Calculated properties

We ran DFT-r2SCAN on a Zn atom (bonded to 4 O; to 5 O without the defect; 3.92 Å from the defect) at an O vacancy (charge 0; the missing O was bonded to 2 Ga and 1 Zn; nearest metals Ga at 1.5 Å, Ga at 1.5 Å, Zn at 2.1 Å, Zn at 3.0 Å and Zn at 3.4 Å) in amorphous Ga-Zn mixed oxide with a molar Ga-to-Zn ratio of 1:5 (remark: such values missed their lab check; a learned potential made the glass) and found that its ⁶⁷Zn NQCC (C_Q) is -33.4 MHz and its quadrupolar asymmetry parameter η_Q is 0.40. When a Zn atom (bonded to 5 O; 2.90 Å from the defect) at an O vacancy holding one H (charge -1; as H on metal; the missing O was bonded to 2 In, 1 Ga and 1 Zn; nearest metals Ga at 1.6 Å, In at 2.1 Å, In at 2.2 Å, Zn at 2.9 Å and Zn at 3.0 Å) in amorphous In-Ga-Zn-O (In:Ga:Zn = 3:2:1) is calculated with DFT-r2SCAN (remark: such values missed their lab check; a learned potential made the glass; it may ionize in a larger cell; metals trap two of the electrons, and in HSE06 such forms are almost never as stable as charge +1), the ⁶⁷Zn NQCC (C_Q) is 30.3 MHz and the quadrupolar asymmetry parameter η_Q is 0.50. We ran HSE06 on r²SCAN geometries on a Zn atom (bonded to 4 O; 2.16 Å from the defect) at an O vacancy with one H 4.2 Å away (charge -1; as H on metal; the missing O was bonded to 2 In and 1 Zn; the metals nearest to the vacant site are In at 1.6 Å, In at 1.8 Å, Zn at 2.2 Å, Zn at 2.6 Å and In at 3.4 Å) in amorphous InGaZnO4 of low density (5.24 g/cm³) (remark: such values missed their lab check; a learned potential made the glass; metals trap two of the electrons, and in HSE06 such forms are almost never as stable as charge +1; the sign means little, as η is near 1) and found that its ⁶⁷Zn NQCC (C_Q) is -20.6 MHz. We ran HSE06 on r²SCAN geometries on a Zn atom (bonded to 4 O; to 5 O without the defect; 2.33 Å from the defect) at an O vacancy holding one H (charge +1; as H on metal; the missing O was bonded to 2 In and 2 Zn; nearest metals Zn at 1.9 Å, In at 2.0 Å, Zn at 2.3 Å, In at 2.4 Å and Zn at 3.3 Å) in amorphous In-Zn mixed oxide with a molar In-to-Zn ratio of 1:2 (remark: such values missed their lab check; a learned potential made the glass) and found that its ⁶⁷Zn NQCC (C_Q) is 20.3 MHz. When a Zn atom (bonded to 4 O at 1.99 to 2.06 Å) in amorphous In-Ga-Zn oxide (In:Ga:Zn = 2:1:3) (defect-free, quenched sample 5) is calculated with r²SCAN with semicore states (remark: such values missed their lab check; a learned potential made the glass), the ⁶⁷Zn NQCC (C_Q) is 5.0 MHz. We ran HSE06 on r²SCAN geometries on a Zn atom (bonded to 4 O; 3.50 Å from the defect) at interstitial H (charge -1; as H on metal; nearest metals Zn at 1.6 Å, Zn at 1.7 Å, Zn at 2.0 Å, Zn at 2.7 Å and Zn at 3.4 Å) in amorphous Ga-Zn mixed oxide with a molar Ga-to-Zn ratio of 1:2 (remark: such values missed their lab check; a learned potential made the glass; usually not the lowest form at this charge; the sign means little, as η is near 1) and found that its ⁶⁷Zn NQCC (C_Q) is -32.9 MHz. When a Zn atom (bonded to 5 O; 3.93 Å from the defect) at interstitial H (charge -1; as H on metal; nearest metals In at 1.8 Å, In at 2.3 Å, In at 2.7 Å, In at 3.0 Å and Ga at 3.2 Å) in amorphous In-Ga-Zn-O (In:Ga:Zn = 3:1:1) is calculated with DFT-r2SCAN (remark: such values missed their lab check; a learned potential made the glass; usually not the lowest form at this charge), the ⁶⁷Zn NQCC (C_Q) is -24.5 MHz and the quadrupolar asymmetry parameter η_Q is 0.58. We ran LAK on r²SCAN geometries on a Zn atom (bonded to 4 O; 3.37 Å from the defect) at an O vacancy (charge +2; the missing O was bonded to 3 Ga; nearest metals Ga at 2.5 Å, Ga at 3.3 Å, Zn at 3.3 Å, Zn at 3.4 Å and Ga at 3.5 Å) in amorphous Ga-Zn oxide (Ga:Zn = 2:1) (remark: such values missed their lab check; a learned potential made the glass; includes a lasting rearrangement of the glass; the sign means little, as η is near 1) and found that its ⁶⁷Zn NQCC (C_Q) is -15.3 MHz. We ran HSE06 on r²SCAN geometries on a Zn atom (bonded to 4 O; 3.37 Å from the defect) at an O vacancy holding one H (charge +1; as H on metal; the missing O was bonded to 1 Ga and 2 Zn; nearest metals Zn at 1.8 Å, Ga at 1.8 Å, Ga at 2.8 Å, Zn at 2.9 Å and Zn at 3.4 Å) in amorphous In-Ga-Zn-O (In:Ga:Zn = 1:3:6) (remark: such values missed their lab check; a learned potential made the glass; the sign means little, as η is near 1) and found that its ⁶⁷Zn NQCC (C_Q) is -15.5 MHz. We ran LAK on r²SCAN geometries on a Zn atom (bonded to 4 O; 3.93 Å from the defect) at interstitial H (charge +1; as a hydroxyl; nearest metals Zn at 2.4 Å, Zn at 2.5 Å, Zn at 2.5 Å, Zn at 2.7 Å and In at 3.2 Å) in amorphous In-Ga-Zn-O (In:Ga:Zn = 1:1:4) (remark: such values missed their lab check; a learned potential made the glass) and found that its ⁶⁷Zn NQCC (C_Q) is 25.5 MHz. When a Zn atom (bonded to 4 O at 1.92 to 2.06 Å) in amorphous In-Zn mixed oxide with a molar In-to-Zn ratio of 1:3 (defect-free quenched configuration #5) is calculated with LAK on r²SCAN geometries (remark: such values missed their lab check; a learned potential made the glass), the ⁶⁷Zn NQCC (C_Q) is 15.2 MHz. We ran DFT-r2SCAN on a Zn atom (bonded to 4 O; 3.78 Å from the defect) (the higher in coupling of 2 such) at an O vacancy (charge +2; the missing O was bonded to 3 In; nearest metals In at 2.0 Å, In at 2.3 Å, Zn at 3.3 Å, In at 3.3 Å and In at 3.6 Å) in amorphous In-Zn mixed oxide with a molar In-to-Zn ratio of 2:1 (remark: such values missed their lab check; a learned potential made the glass; the structure isn't a minimum in HSE06; includes a lasting rearrangement of the glass) and found that its ⁶⁷Zn NQCC (C_Q) is 15.7 MHz and its quadrupolar asymmetry parameter η_Q is 0.46. We ran LAK on r²SCAN geometries on a Zn atom (with a share of the trapped electrons; neighbours O at 2.00, 2.04 and 2.09 Å; nearest metal Zn at 2.60 Å; 4.53 Å from the defect) at interstitial H (charge -1; as a hydroxyl; nearest metals Zn at 2.5 Å, Zn at 2.5 Å, Zn at 2.5 Å, Zn at 2.6 Å and Zn at 3.1 Å) in amorphous In-Zn mixed oxide with a molar In-to-Zn ratio of 1:5 (remark: such values missed their lab check; a learned potential made the glass; it may ionize in a larger cell; metals trap two of the electrons, and in HSE06 such forms are almost never as stable as charge +1) and found that its ⁶⁷Zn NQCC (C_Q) is -12.4 MHz and its quadrupolar asymmetry parameter η_Q is 0.39. We ran HSE06 on r²SCAN geometries on a Zn atom (bonded to 4 O; 2.78 Å from the defect) at an O vacancy (charge +2; the missing O was bonded to 2 In and 2 Zn; nearest metals In at 2.1 Å, Zn at 2.4 Å, In at 2.6 Å, Zn at 2.8 Å and Zn at 2.8 Å) in amorphous In-Ga-Zn-O (In:Ga:Zn = 5:1:3) (remark: such values missed their lab check; a learned potential made the glass; includes a lasting rearrangement of the glass) and found that its ⁶⁷Zn NQCC (C_Q) is 28.8 MHz. When a Zn atom (bonded to 4 O; to 5 O without the defect; 3.10 Å from the defect) at interstitial H (charge -1; as a hydroxyl; nearest metals Zn at 2.3 Å, In at 2.5 Å, Zn at 2.5 Å, Zn at 2.7 Å and In at 3.0 Å) in amorphous In-Zn mixed oxide with a molar In-to-Zn ratio of 1:1 is calculated with LAK on r²SCAN geometries (remark: such values missed their lab check; a learned potential made the glass; it may ionize in a larger cell; metals trap two of the electrons, and in HSE06 such forms are almost never as stable as charge +1; includes a lasting rearrangement of the glass), the ⁶⁷Zn NQCC (C_Q) is 29.0 MHz. We ran LAK on r²SCAN geometries on a Zn atom (neighbours O at 2.02, 2.05, 2.07, 2.11 and 2.42 Å; H at 1.85 Å; nearest metal Ga at 2.82 Å; 1.85 Å from the defect) at interstitial H (charge -1; as H on metal; nearest metals Zn at 1.9 Å, Ga at 2.0 Å, In at 2.1 Å, In at 3.1 Å and In at 3.1 Å) in amorphous In-Ga-Zn-O (In:Ga:Zn = 10:1:1) (remark: such values missed their lab check; a learned potential made the glass; usually not the lowest form at this charge) and found that its ⁶⁷Zn NQCC (C_Q) is 17.6 MHz and its quadrupolar asymmetry parameter η_Q is 0.67. When a Zn atom (bonded to 3 O; to 4 O without the defect; 1.82 Å from the defect) at an O vacancy (charge 0; the missing O was bonded to 4 Zn; nearest metals Zn at 1.8 Å, Zn at 1.8 Å, Zn at 1.9 Å, Zn at 3.0 Å and Ga at 3.3 Å) in amorphous Ga-Zn oxide (Ga:Zn = 1:1) is calculated with HSE06 on r²SCAN geometries (remark: such values missed their lab check; a learned potential made the glass), the ⁶⁷Zn NQCC (C_Q) is 23.5 MHz. We ran r²SCAN with semicore states on a Zn atom (bonded to 4 O at 1.86 to 2.02 Å) in amorphous In-Ga-Zn-O (In:Ga:Zn = 2:1:2) (defect-free quenched configuration #7) (remark: such values missed their lab check; a learned potential made the glass) and found that its ⁶⁷Zn NQCC (C_Q) is 30.4 MHz. When a Zn atom (bonded to 4 O at 1.89 to 2.02 Å) in amorphous In-Zn mixed oxide with a molar In-to-Zn ratio of 5:1 (defect-free quenched configuration #5) is calculated with LAK on r²SCAN geometries (remark: such values missed their lab check; a learned potential made the glass), the ⁶⁷Zn NQCC (C_Q) is -23.5 MHz. When a Zn atom (neighbours O at 1.90, 1.93 and 1.94 Å; H at 1.62 Å; nearest metal Zn at 3.05 Å; 1.62 Å from the defect) at an O vacancy holding two H (charge 0; as two H on metals; the missing O was bonded to 2 In, 1 Ga and 1 Zn; nearest metals Zn at 2.1 Å, In at 2.2 Å, Ga at 2.3 Å, In at 2.4 Å and In at 3.3 Å) in amorphous In-Ga-Zn-O (In:Ga:Zn = 1:2:1) is calculated with HSE06 on r²SCAN geometries (remark: such values missed their lab check; a learned potential made the glass), the ⁶⁷Zn NQCC (C_Q) is 13.8 MHz and the quadrupolar asymmetry parameter η_Q is 0.49. We ran DFT-r2SCAN on a Zn atom (bonded to 4 O; 3.52 Å from the defect) at an O vacancy holding two H (charge 0; as two H on metals; the missing O was bonded to 1 In, 1 Ga and 2 Zn; nearest metals In at 2.1 Å, Zn at 2.1 Å, Zn at 2.1 Å, Ga at 2.5 Å and Zn at 3.4 Å) in amorphous In-Ga-Zn-O (In:Ga:Zn = 1:1:2) (remark: such values missed their lab check; a learned potential made the glass; the sign means little, as η is near 1) and found that its ⁶⁷Zn NQCC (C_Q) is -18.6 MHz and its quadrupolar asymmetry parameter η_Q is 0.93. We ran HSE06 on r²SCAN geometries on a Zn atom (bonded to 4 O; 2.67 Å from the defect) at interstitial H (charge -1; as a hydroxyl; nearest metals In at 2.4 Å, Ga at 2.5 Å, In at 2.5 Å, In at 2.6 Å and Zn at 2.7 Å) in amorphous In-Ga-Zn-O (In:Ga:Zn = 4:1:1) (remark: such values missed their lab check; a learned potential made the glass; it may ionize in a larger cell; metals trap two of the electrons, and in HSE06 such forms are almost never as stable as charge +1; includes a lasting rearrangement of the glass) and found that its ⁶⁷Zn NQCC (C_Q) is 37.8 MHz.